DFT results

Q: What does ωB97X-D3(BJ) give for the gas-phase silylation Nb(N(CH3)2)5 + Si2H6 → Nb(N(CH3)2)4(SiH3) + SiH3N(CH3)2?
A: The activation entropy at 298 K and 1 bar relative to the separated reactants on the singlet surface is -225.4 J/(mol K) and the zero-point energy of the singlet transition state relative to the separated reactants is 21.1 kJ/mol.

Q: What does ωB97X-D3(BJ) give for the gas-phase ligand exchange Ti(CH3)Cl3 + SiH(CH3)3 → TiHCl3 + Si(CH3)4?
A: The activation entropy at 298 K and 1 bar relative to the separated reactants on the singlet surface is -191.8 J/(mol K) and the zero-point energy of the singlet transition state relative to the separated reactants is 11.4 kJ/mol.

Q: What does ωB97X-D3(BJ) give for the vapor-phase conversion of Mo(CH2CHCHCH2)2 into MoH(CH2CHCHCH2)2(CH3) via CH4 oxidative addition?
A: The ΔS‡ for the triplet channel referenced to the isolated reactants (T = 298 K, p = 1 bar) is -136.3 J/(mol K) and the change in zero-point energy on going from the free reactants to the triplet transition state is -4.7 kJ/mol.

Task: estimate the ωB97X-D3(BJ) result for the protonolysis reaction HfI4 + (CH3)3CNH2 → Hf((CH3)3CNH)I3 + HI in the gas phase.
Answer: activation entropy at 298 K and 1 bar relative to the separated reactants on the singlet surface -167.5 J/(mol K) and zero-point energy of the singlet transition state relative to the separated reactants -13.2 kJ/mol

Q: What does ωB97X-D3(BJ) give for the gas-phase oxidative addition IrCp(CO) + HBr → IrHCpBr(CO)?
A: The ΔS‡ for the triplet channel referenced to the isolated reactants (T = 298 K, p = 1 bar) is -146.8 J/(mol K) and the change in zero-point energy on going from the free reactants to the triplet transition state is 1.5 kJ/mol.

Task: estimate the ωB97X-D3(BJ) result for the gas-phase ligand exchange VCl4 + SiH2I2 → VCl3I + SiH2ClI.
Answer: activation entropy ΔS‡ at 298 K and 1 bar for the doublet pathway from isolated reactants -171.4 J/(mol K) and change in zero-point energy on going from the free reactants to the doublet transition state 2.8 kJ/mol

Task: estimate the ωB97X-D3(BJ) result for the gas-phase protolysis SiH2I2 + HN(CH3)2 → SiHI2N(CH3)2 + H2.
Answer: activation entropy at 298 K and 1 bar relative to the separated reactants on the singlet surface -171.5 J/(mol K) and zero-point energy of the singlet transition state relative to the separated reactants -7.1 kJ/mol

Task: estimate the ωB97X-D3(BJ) result for the oxidative addition of PH3 to Ir(acac)(CO)2 to form IrH(acac)(PH2)(CO)2 in the gas phase (acac: acetylacetonate).
Answer: activation entropy at 298 K and 1 bar relative to the separated reactants on the singlet surface -142.1 J/(mol K) and zero-point energy of the singlet transition state relative to the separated reactants -0.2 kJ/mol

Task: estimate the ωB97X-D3(BJ) result for the gas-phase protolysis SiH(N(CH3)2)(OCH3)2 + CH3OH → Si(N(CH3)2)(OCH3)3 + H2.
Answer: activation entropy at 298 K and 1 bar relative to the separated reactants on the singlet surface -182.3 J/(mol K) and zero-point energy of the singlet transition state relative to the separated reactants -4.3 kJ/mol

Q: What does ωB97X-D3(BJ) give for Ir(acac)(CO)2 + GeH4 → IrH(GeH3)(acac)(CO)2 (oxidative addition, gas phase) (acac: acetylacetonate)?
A: The activation entropy at 298 K and 1 bar relative to the separated reactants on the singlet surface is -142.3 J/(mol K) and the zero-point energy of the singlet transition state relative to the separated reactants is 1.8 kJ/mol.

Task: estimate the ωB97X-D3(BJ) result for the gas-phase abstraction Rh(Me-amd)(CO)2 + Cl → Rh(CH3NC(CH3)NCH2)(CO)2 + HCl (Me-amd: N,N'-dimethylacetamidinate).
Answer: activation entropy ΔS‡ at 298 K and 1 bar for the doublet pathway from isolated reactants -131.0 J/(mol K) and change in zero-point energy on going from the free reactants to the doublet transition state -8.1 kJ/mol

Task: estimate the ωB97X-D3(BJ) result for the gas-phase protolysis Ru(Me-amd)2(CO)2 + HCOOH → Ru(Me-amd)(HCOO)(CO)2 + HMe-amd (HMe-amd: N,N'-dimethylacetamidine, Me-amd: N,N'-dimethylacetamidinate).
Answer: activation entropy at 298 K and 1 bar relative to the separated reactants on the singlet surface -195.3 J/(mol K) and zero-point energy of the singlet transition state relative to the separated reactants 4.3 kJ/mol

Q: What does ωB97X-D3(BJ) give for the gas-phase protolysis Sn(OH)Cl3 + H2O → Sn(OH)2Cl2 + HCl?
A: The activation entropy at 298 K and 1 bar relative to the separated reactants on the singlet surface is -160.1 J/(mol K) and the zero-point energy of the singlet transition state relative to the separated reactants is -2.3 kJ/mol.

Q: What does ωB97X-D3(BJ) give for the protonolysis reaction WOF4(g) + CH3SH(g) → WO(CH3S)F3(g) + HF(g)?
A: The activation entropy at 298 K and 1 bar relative to the separated reactants on the singlet surface is -162.1 J/(mol K) and the zero-point energy of the singlet transition state relative to the separated reactants is -2.0 kJ/mol.

Q: What does ωB97X-D3(BJ) give for the protonolysis reaction GeHF3(g) + HF(g) → GeF4(g) + H2(g)?
A: The activation entropy at 298 K and 1 bar relative to the separated reactants on the singlet surface is -131.2 J/(mol K) and the zero-point energy of the singlet transition state relative to the separated reactants is -2.4 kJ/mol.

Q: What does ωB97X-D3(BJ) give for the gas-phase protolysis In(CH3)(NH2)2 + NH3 → In(NH2)3 + CH4?
A: The activation entropy at 298 K and 1 bar relative to the separated reactants on the singlet surface is -146.5 J/(mol K) and the zero-point energy of the singlet transition state relative to the separated reactants is -5.4 kJ/mol.

Task: estimate the ωB97X-D3(BJ) result for the gas-phase reaction MoO2(acac)2 + SiH(NH2)3 → MoH(O)(OSi(NH2)3)(acac)2 (second reactant: a molecular model of a hydride on nitride; surface modeled: silicon nitride; acac: acetylacetonate).
Answer: activation entropy at 298 K and 1 bar relative to the separated reactants on the singlet surface -204.2 J/(mol K) and zero-point energy of the singlet transition state relative to the separated reactants 8.4 kJ/mol

Task: estimate the ωB97X-D3(BJ) result for the gas-phase protolysis Mo(N(CH3)2)4 + (CH3)3CNH2 → Mo((CH3)3CNH)(N(CH3)2)3 + HN(CH3)2.
Answer: activation entropy at 298 K and 1 bar relative to the separated reactants on the singlet surface -196.0 J/(mol K) and zero-point energy of the singlet transition state relative to the separated reactants -0.7 kJ/mol

Task: estimate the ωB97X-D3(BJ) result for the gas-phase abstraction MoOCl3 + SiCl3 → MoOCl2 + SiCl4.
Answer: ΔS‡ for the triplet channel referenced to the isolated reactants (T = 298 K, p = 1 bar) -196.0 J/(mol K) and change in zero-point energy on going from the free reactants to the triplet transition state 4.1 kJ/mol

Q: What does ωB97X-D3(BJ) give for the gas-phase protolysis WH2Cp2 + CH3CH2OH → WH(CH3CH2O)Cp2 + H2?
A: The activation entropy at 298 K and 1 bar relative to the separated reactants on the singlet surface is -161.6 J/(mol K) and the zero-point energy of the singlet transition state relative to the separated reactants is -13.0 kJ/mol.

Q: What does ωB97X-D3(BJ) give for the gas-phase metathesis (MeCp)PtMe₃ + SiCl4 → (MeCp)PtMe₂Cl + SiCl3CH3?
A: The activation entropy at 298 K and 1 bar relative to the separated reactants on the singlet surface is -186.9 J/(mol K) and the zero-point energy of the singlet transition state relative to the separated reactants is 3.3 kJ/mol.

Q: What does ωB97X-D3(BJ) give for the gas-phase addition pathway from OsO4 + HF to OsO3(OH)F?
A: The activation entropy at 298 K and 1 bar relative to the separated reactants on the singlet surface is -130.2 J/(mol K) and the zero-point energy of the singlet transition state relative to the separated reactants is 1.2 kJ/mol.

Q: What does ωB97X-D3(BJ) give for the gas-phase ligand exchange GeH4 + SiH2I2 → GeH3I + SiH3I?
A: The activation entropy at 298 K and 1 bar relative to the separated reactants on the singlet surface is -131.8 J/(mol K) and the zero-point energy of the singlet transition state relative to the separated reactants is 4.5 kJ/mol.

Q: What does ωB97X-D3(BJ) give for the gas-phase oxidative addition Ir(acac)(cod) + N2H4 → Ir(acac)(NH2)2(cod) (acac: acetylacetonate, cod: 1,5-cyclooctadiene) (remark: spin-contaminated)?
A: The activation entropy at 298 K and 1 bar relative to the separated reactants on the singlet surface is -174.0 J/(mol K) and the zero-point energy of the singlet transition state relative to the separated reactants is -3.6 kJ/mol.